Computed values

Task: estimate the DFT (r2SCAN) result for Sc₃Ni₂In₃ in P6̄2m, No. 189.
Answer: modulus of the nickel nuclear quadrupole coupling e²Qq/h 17.6 MHz, highest NQR transition frequency for Ni 8.81 MHz, V_zz at the In nucleus -10.9 ×10²¹ V/m², EFG asymmetry parameter η at the In site 0.49, modulus of the indium nuclear quadrupole coupling e²Qq/h 204 MHz and highest NQR transition frequency for In 33.4 MHz

Q: What does r2SCAN+rVV10 give for C₄H₄BrCsN₂O₃ in P2₁/c, No. 14?
A: The modulus of the bromine nuclear quadrupole coupling e²Qq/h is 35.0 MHz and the highest NQR transition frequency for Br is 19.4 MHz.